At the WC level, a (110)-oriented surface of NbVMo2 (space group Fm-3m) (8.8 Å film) shows a D(E) averaged from about 0.2 eV below to about 0.2 eV above EF of 0.972 states/eV per atom.
According to r2SCAN+D3(BJ)+SOC, a (111)-oriented surface of Ti6CSb2 (space group Fm-3m) (14.3 Å film) has a D(E) averaged from about 0.2 eV below to about 0.2 eV above EF of 0.950 states/eV per atom.
According to hybrid DFT (HSE06), a (10-10)-oriented surface of CaAu2In (space group P6_3/mmc) (4.1 Å film) has a D(E) averaged from about 0.2 eV below to about 0.2 eV above EF of 0.307 states/eV per atom.
At the v2-sregTM level, a (110)-oriented surface of In2GaSb3 (space group C2/m) (8.6 Å film) (remark: doubtful) shows a D(E) averaged from about 0.2 eV below to about 0.2 eV above EF of 0.340 states/eV per atom.
According to DFT (PBEsol), a (110)-oriented surface of rutile vanadium dioxide (space group P4_2/mnm) (6.4 Å film) has a D(E) averaged from about 0.2 eV below to about 0.2 eV above EF of 0.391 states/eV per atom, a spin polarization around the Fermi energy of 54.03 % and a highest spin moment of any atom of 0.837 μB.
According to DFT (PBEsol), a (11-20)-oriented surface of MgZr3Rh4 (space group R-3m) (11.4 Å film) has a D(E) averaged from about 0.2 eV below to about 0.2 eV above EF of 0.544 states/eV per atom.
According to hybrid DFT (HSE06), a thin (110)-oriented layer of Nb2RuTe4 (about 11 Å thick (on the ordered crystal's own axes)) has a D(E) averaged from about 0.2 eV below to about 0.2 eV above EF of 0.272 states/eV per atom.
At the DFT (r2SCAN) level, a (11-20)-oriented surface of La2Pd2SiAs (space group P-6m2) (4.3 Å film) shows a D(E) averaged from about 0.2 eV below to about 0.2 eV above EF of 0.710 states/eV per atom.
According to optB86b-vdW, a (100)-oriented surface of ScNbSi (space group P4/nmm) (5.8 Å film) (remark: doubtful) has a D(E) averaged from about 0.2 eV below to about 0.2 eV above EF of 1.257 states/eV per atom.
At the BEEF-vdW level, UCoP2 (space group P4/nmm) shows a D(E) averaged from about 0.2 eV below to about 0.2 eV above EF of 1.279 states/eV per atom, a spin polarization around the Fermi energy of 48.80 % and a highest spin moment of any atom of 1.609 μB.
According to r2SCAN+SOC, a (110)-oriented surface of W5Mo (space group P4/mmm) (6.7 Å film) (remark: doubtful) has a D(E) averaged from about 0.2 eV below to about 0.2 eV above EF of 0.853 states/eV per atom.
According to hybrid DFT (HSE06), a (100)-oriented surface of MoRh2 (space group Pnma) (9.4 Å film) has a D(E) averaged from about 0.2 eV below to about 0.2 eV above EF of 0.651 states/eV per atom.
At the DFT (PBEsol) level, a (110)-oriented surface of Ta4MoCr (space group P4/mmm) (8.9 Å film) shows a D(E) averaged from about 0.2 eV below to about 0.2 eV above EF of 0.953 states/eV per atom.
At the hybrid DFT (HSE06) level, a (11-20)-oriented surface of TaWMo2P4 (space group P3m1) (8.1 Å film) shows a D(E) averaged from about 0.2 eV below to about 0.2 eV above EF of 0.456 states/eV per atom.
According to mBEEF, a (010)-oriented surface of Ti3Se (space group Cmcm) (14.1 Å film) has a D(E) averaged from about 0.2 eV below to about 0.2 eV above EF of 0.983 states/eV per atom.
At the hybrid DFT (HSE06) level, a (10-10)-oriented surface of Mo2GaC MAX phase (space group P6_3/mmc) (5.3 Å film) shows a D(E) averaged from about 0.2 eV below to about 0.2 eV above EF of 0.745 states/eV per atom.
At the DFT (r2SCAN) level, a (10-10)-oriented surface of Y3FeAl3Sn2 (space group P-62m) (12.4 Å film) shows a D(E) averaged from about 0.2 eV below to about 0.2 eV above EF of 0.489 states/eV per atom.
According to DFT (r2SCAN), Ta2NiGe (space group P2_1/m) has a D(E) averaged from about 0.2 eV below to about 0.2 eV above EF of 0.709 states/eV per atom.
At the rev-vdW-DF2 level, a (100)-oriented surface of Ti5WGe2Si2 (space group Cmmm) (3.5 Å film) shows a D(E) averaged from about 0.2 eV below to about 0.2 eV above EF of 1.369 states/eV per atom.
At the DFT (PBEsol) level, a (100)-oriented surface of Au2InSn (space group Pmmn) (4.2 Å film) shows a D(E) averaged from about 0.2 eV below to about 0.2 eV above EF of 0.440 states/eV per atom.
At the hybrid DFT (HSE06) level, Ta2Pd3 (space group I4/mmm) shows a D(E) averaged from about 0.2 eV below to about 0.2 eV above EF of 0.459 states/eV per atom.
According to DFT (r2SCAN), the (110) surface of Fe2CoAl (space group F-43m) (4.0 Å film) has a D(E) averaged from about 0.2 eV below to about 0.2 eV above EF of 0.605 states/eV per atom, a spin polarization around the Fermi energy of -34.97 % and a highest spin moment of any atom of 2.867 μB.
At the r2SCAN+SOC level, a (001)-oriented surface of Hf4TaN4 (space group I4/m) (9.1 Å film) shows a D(E) averaged from about 0.2 eV below to about 0.2 eV above EF of 0.285 states/eV per atom.
According to DFT (r2SCAN), a (001)-oriented surface of La3Co (space group Pnma) (13.0 Å film) has a D(E) averaged from about 0.2 eV below to about 0.2 eV above EF of 1.145 states/eV per atom.
At the DFT (r2SCAN) level, a (0001)-oriented surface of Y2Pt6Si (space group R-3m) (17.3 Å film) shows a D(E) averaged from about 0.2 eV below to about 0.2 eV above EF of 0.285 states/eV per atom.
At the r2SCAN-L level, PtNi2Ge4 (space group R-3m) shows a D(E) averaged from about 0.2 eV below to about 0.2 eV above EF of 0.338 states/eV per atom.
At the DFT (PBEsol) level, a (110)-oriented surface of AgZnTe2 (space group I-42d) (4.4 Å film) shows a D(E) averaged from about 0.2 eV below to about 0.2 eV above EF of 1.031 states/eV per atom.
At the DFT (r2SCAN) level, a (311)-oriented surface of L12 trinickel silicide (7.3 Å film) shows a D(E) averaged from about 0.2 eV below to about 0.2 eV above EF of 0.891 states/eV per atom.
At the r2SCAN+SOC level, a (10-11)-oriented surface of AlB2-type hafnium diboride (space group P6/mmm) (19.2 Å film) shows a D(E) averaged from about 0.2 eV below to about 0.2 eV above EF of 0.146 states/eV per atom.
According to hybrid DFT (HSE06), the (100) surface of Ba2TaAs3 (space group Cmcm) (6.4 Å film) (remark: doubtful) has a D(E) averaged from about 0.2 eV below to about 0.2 eV above EF of 0.351 states/eV per atom.
At the HSE12s level, the (100) surface of ScRhPtIn (space group I-4m2) (12.8 Å film) shows a D(E) averaged from about 0.2 eV below to about 0.2 eV above EF of 0.359 states/eV per atom.
According to DFT (PBEsol), Sc3Ru2Ir (space group P4/mmm) has a D(E) averaged from about 0.2 eV below to about 0.2 eV above EF of 0.601 states/eV per atom, a G_VRH of 70.62 GPa, a Young's modulus (Voigt–Reuss–Hill average) of 185.9 GPa, an elastic constant C11 of 284.1 GPa, an elastic constant C12 of 110.4 GPa and an elastic constant C13 of 112.3 GPa.